La₂Si₂O₇ glass, reaction Si-O + HBr → Si-Br + H-O of one molecule with one Si-O bond, attack at the Si of one SiO4 unit, 1.66 Å bond taken as typical, leaving O shared by 2 Si with a bridging angle of 118° by r2SCAN on r2SCAN+rVV10 geometries (remark: the same calculation in r2SCAN+rVV10 missed its lab check on reaction energies; a learned potential made the glass; other bonds change too; the search is unsure in glasses with a metal) → reaction energy (from the free gas and the empty glass, negative if favourable) 1.38 eV
monoclinic ZrO2 (P21/c), Ca on Zr's site next to a vacancy of O, charge +1, spin 1/2, on the O site with 3 Zr at a mean 2.09 Å, about C1 symmetry, nucleus: Ca with 6 O at 2.21 to 2.33 Å, part of the defect, 2.27 Å from the atom with the most spin by HSE06 (remark: this charge is never the stable one) → quadrupole coupling eQVzz/h of ⁴³Ca -5.88 MHz, field-gradient asymmetry η 0.49, net spin on the atom (in its Voronoi cell) 0.000 electrons, net s spin on the atom (in its PAW sphere) -0.001 electrons, net d spin on the atom (in its PAW sphere) -0.001 electrons
(101) surface of α-cristobalite SiO₂ with 4.9 Q³ silanols per nm², reaction B-O-H* + ZnEt2 → B-O-ZnEt* + C2H6 (next cycle's ligand exchange; following O-H* + BCl3 → O-BCl2* + HCl and then O-BCl2* + H2O → O-BCl(OH)* + HCl and then O-BCl(OH)* + H2O → O-B(OH)2* + HCl; the grafted B is bonded to one O of the surface), 1.63 nm² surface cell by HSE06-D3(BJ)//r2SCAN+rVV10 → lowest unoccupied level of the slab (after the step, with any gaseous product gone, relative to vacuum) -1.36 eV
splitting of Al(C₂H₅)Cl₂* into AlCl₂* and C₂H₅* on the NiAl(100) surface with aluminum as the outermost layer by optB88-vdW//rev-vdW-DF2 (remark: the same calculation in rev-vdW-DF2 missed its lab check) → activation barrier from the adsorbed reactant 0.62 eV, energy of the transition state relative to the gas-phase reactant -2.08 eV
hydrogen-passivated Ge(100)-2×1 surface with one hydrogen atom on each dimer atom, etch step (*Ge)2(*GeH)Ge(OCH3) + HF(g) → (*Ge)2GeF(OCH3) + *GeH2 (HF breaking the Ge-Ge dimer bond), 1.28 nm² supercell by HSE06-D3(BJ)//r2SCAN+rVV10 (remark: r2SCAN+rVV10 missed its lab check on barriers) → activation barrier (from the adsorbed state) 1.61 eV, transition-state energy (relative to the separated reactants) 1.07 eV, reverse barrier 1.51 eV
gaseous CrS2, name: chromium disulfide by binary-encounter-Bethe (BEB) theory on G0W0 levels//ωB97X-D3(BJ) (remark: not checked against measurements; spin-contaminated) → peak total electron-impact ionization cross section 12.0 Å², electron energy at the peak of the ionization cross section 66 eV
bare Mo(110), ordered monolayer of the carboxylic acid C8H8O2 (R-COOH → RCOO* + ½ H2, R = benzyl), 4.09 molecules per nm², 2 per cell by BEEF-vdW on rev-vdW-DF2 geometries (remark: not checked against measurements) → work function of the uncoated surface 4.79 eV
SiGe (F-43m) with V replacing 1.56% of the Ge atoms (3.7×10²⁰ cm⁻³), ordered alloy, periodic neutral dopants on -43m-symmetry sites, pristine r2SCAN cell by r2SCAN (remark: not checked against measurements) → mean nearest-neighbor distance of V 2.432 Å, displacement of V from the lattice site 0.00 Å, magnetic moment per dopant 2.47 μB, mean nearest-neighbor distance of the replaced atom in the undoped host 2.402 Å
perovskite polymorph of KTaO₃, (111) film at 0% biaxial strain, space group Pm-3m, pseudocubic axes a ≤ b ≤ c, single domain at 0 K and fixed strain by PBEsol (remark: the same calculation in r2SCAN+rVV10 missed its lab check; the soft mode is very sensitive to the pseudopotentials) → mean static permittivity 319, static permittivity normal to the film 311, static permittivity along a 319, static permittivity along b 319, static permittivity along c 319
non-crystalline In-Zn oxide of metal composition In:Zn = 1:5, O atom (bonded to 1 In and 3 Zn; 3.03 Å from the defect) at an O vacancy (charge 0; the missing O was bonded to 2 In and 2 Zn; nearest metals In at 1.2 Å, Zn at 2.0 Å, In at 2.5 Å, Zn at 2.7 Å and Zn at 3.6 Å) by r2SCAN (remark: not checked against measurements; a learned potential made the glass; with the core hole its sign may differ) → initial-state O 1s binding-energy shift (relative to its element's mean in the defect-free film) 0.07 eV, initial-state O 1s binding-energy shift (relative to the same atom without the defect) 0.28 eV
m-HfO₂(1̄11), bare before treatment, with S on O sites at 6.9 nm⁻², recoil ejection of HfS from the surface, whole HfS group kicked away from the surface along its normal, ligands shared with neighbours included, 4 Hf-S and 1 S-Hf surface bonds, Hf 1.21 Å below the topmost atom, 1.31 nm² slab cell at 0 K by r2SCAN molecular dynamics (remark: not checked against measurements) → outward kinetic energy left to the HfS3 once it has escaped (estimated after a recoil of 16.34 eV) 0.32 eV, outward kinetic energy left to the HfS3 once it has escaped (estimated after a recoil of 18.45 eV) 3.2 eV
dimer-reconstructed Si(100)-(2×1) surface with each dimer atom capped by one F, etch step (*Si)GeF3 → *SiF + GeF2(g) (GeF2 leaving; once the site has reacted with 2 F2; Ge in place of the reacting Si atom), surface unit cell of 1.18 nm² by HSE06-D3(BJ)//r2SCAN+rVV10 (remark: r2SCAN+rVV10 missed its lab check on barriers) → activation barrier 1.20 eV
zincblende Si₀.₅Ge₀.₅ (F4̄3m), point defect Crᵢ, an ordered alloy, charge +1, spin 5/2, about Td symmetry, nucleus: Si with 4 Ge at 2.40 Å, 4.62 Å from the atom with the most spin, mean of 12 alike by PBEsol on HSE06 geometries (remark: the isotropic part lacks core polarization) → isotropic ²⁹Si hyperfine coupling a -3.61 MHz, axial ²⁹Si hyperfine coupling b (A∥ = a + 2b) -0.17 MHz
bare α-Al2O3(0001), reaction Zr(NMe2)4 → Zr(NMe2)3* + NMe2* (dissociative adsorption), 1.37 nm² surface cell by rev-vdW-DF2//r2SCAN+rVV10 (remark: not checked against measurements) → adsorption energy before reaction (negative if bound) -5.91 eV, reaction energy (from the separated reactants to the product, at the best site found) -5.72 eV
an O vacancy near the interface of amorphous La2O3 on amorphous HfO2, 1.2 Å into the amorphous La2O3 from interface 1, at a site bonded to 1 Hf + 3 La, Fermi level at the VBM of amorphous La2O3, against O2 molecules by r2SCAN (remark: one site in one model; not checked against measurements) → formation energy (charge +1) 3.83 eV, formation energy (charge 0) 6.82 eV, formation energy (charge -1) 10.42 eV, formation energy (charge -2) 14.27 eV
clean (111) surface of copper, C atom (bonded to 3 H and N; one of 3 alike) of intact adsorbed AlH3(NMe3), coverage = 1.14/nm2 by RPBE ΔSCF on r2SCAN+rVV10 geometries (remark: not checked against measurements; at best metastable, as a reacted form is lower; the hole is probably overscreened in this small cell; a charge-transfer final state, so the main line may lie higher) → core-level C 1s binding-energy shift (relative to C bonded to 3 H and N in gaseous AlH3(NMe3), after adding the adsorbate-free surface's work function) -0.33 eV